Simulation summary

Calculations on the tetragonal Zr₃Au(110) surface (P4/mmm) (11.3 Å thin film) with PBEsol yield a workfunction of 3.9 eV.
Calculations on the tetragonal TmMn₂Ge₂(100) surface (I4/mmm) (3.9 Å thin film) with PBEsol+DMFT (remark: 4f levels left out) yield a theoretical energy gap of 0.0 eV.
Calculations on the rhombohedral Zr₆Fe₇(10-11) surface (R-3m) (12.7 Å thin film) with PET-OMat-S (machine-learned potential) yield an E_surf of 1.9 J m-2.
Calculations on monoclinic Sr₄PdAu₃Zn₄ (Pm) with PET-OMat-S (machine-learned potential) yield a formation enthalpy of -0.6 eV atom⁻¹.